When MgAg2Cd [Fm-3m] is calculated with PBE, the lowest optical phonon at the zone centre (negative if imaginary) is 85.63 cm⁻¹.
When wurtzite ZnS [P6_3mc] is calculated with optB88-vdW, the lowest optical phonon at the zone centre (negative if imaginary) is 65.99 cm⁻¹.